{"compound": "amorphous SiO2 with a surface OH density of 4.1 nm⁻²", "system": "C atom (in a molecule with no bond to the surface; bonded to 3 H and C; C-C 1.53 Å; one of 2 alike) of intact adsorbed Zr(NEtMe)4, adsorbate coverage of 0.69 per nm²", "method": "HSE06 ΔSCF on r2SCAN+rVV10 geometries", "remark": "not checked against measurements; one small patch, and a learned potential made the glass; the surface is metastable, as it has a lower form; at best metastable, as a reacted form is lower", "core-level C 1s binding-energy shift (relative to C bonded to 3 H and C in gaseous Zr(NEtMe)4) [eV]": 0.55}
{"compound": "[Sb(C6H4O2)(OH)(H2O)] = [Sb(C6H4O2)(OH)2]⁻ + H⁺ in aqueous solution", "system": "ligand, in any protonation state: catecholate", "method": "ωB97M-V/SMD//B3LYP-D4 with 12 explicit outer waters", "remark": "this method missed its lab check; the method's mean absolute error on like measurements is 1.6 log units", "ionisation constant pKa at 25 °C": 6.2, "ΔG° of reaction at 25 °C [kJ mol⁻¹]": 35.5}
{"compound": "the aqueous cleavage of the Si-N bond of Si(OH)3-NH2 (a cluster model of silicon nitride) by HCl", "system": "3 further explicit waters, etchant at 1 mol/L, its parts already together, an alternative to the lowest path found, direct path with no adduct", "method": "r2SCAN-D4/SMD//B3LYP-D4", "remark": "this method missed its lab check; ωB97M-V's Si-N barriers are far below those from measured etch rates", "Gibbs free energy of activation ΔG‡ at 25 °C for the greatest climb from the reactants or any previously reached minimum [kJ mol⁻¹]": 59.1}
{"compound": "surface reaction CF3C(O)O_ads → CF2C(O)O_ads + F_ads on single-crystal Ru(0001)", "method": "rev-vdW-DF2", "remark": "not checked against measurements", "energy change of the surface reaction, each species adsorbed on its own [eV]": -0.35}